Calculated properties

* Pd$_{2}$GeO$_{6}$, As-on-O substitution (next to 2 Ge and 1 Pd) in a sheet, 1 in 30: SCAN+rVV10 total magnetization of the cell 1 μB, largest atomic spin magnetic moment 0.299 μB
* MgAg$_{2}$SiS$_{4}$ [#121], neutral Mg-on-Si antisite defect, 32-atom cell: HSE06 (remark: doubtful) total magnetization of the cell 2 μB
* InAl$_{4}$P$_{4}$Sb [#160], neutral P vacancy (site 4 of 4), 40-atom cell: r2SCAN+D3(BJ)-ATM (remark: doubtful: the moment doesn't fit the electron count, so bands are partly filled on this k-mesh) total magnetization of the cell 0.778 μB, largest atomic spin magnetic moment 0.083 μB
* Mg$_{2}$CdHgTe$_{4}$ [#156], Bi-on-Hg substitution, 1 in 4: r2SCAN (remark: doubtful: the moment doesn't fit the electron count, so bands are partly filled on this k-mesh) total magnetization of the cell 0.778 μB, largest atomic spin magnetic moment 0.322 μB